First-principles data

[r2SCAN] amorphous InGaZnO4 generated with a cooling rate of 3 K/ps, In atom (bonded to 6 O; 3.40 Å from the defect) at an O vacancy holding one H (charge -1; as H on metal; the missing O was bonded to 3 Ga; nearest metals Ga at 1.9 Å, Ga at 2.4 Å, Ga at 2.5 Å, Ga at 2.7 Å and Zn at 3.4 Å) (remark: not checked against measurements; a learned potential made the glass; it may ionize in a larger cell; metals trap two of the electrons, and in HSE06 such forms are almost never as stable as charge +1; without the cell's charged background, about 0.2 eV higher per unit of positive charge; with the core hole its sign may differ): ΔEB(In 1s, initial state) with respect to the pristine-film In average = -0.32 eV, initial-state In 1s core-level shift (CLS) from the same atom's binding energy in the pristine structure = -0.07 eV